Simulation summary

MACE-MPA-0 (machine-learned potential) predicts that Li$_2$GaBS$_4$ (space group I$\bar{4}$, No. 82) has a cell volume per atom of 18 Å³/atom.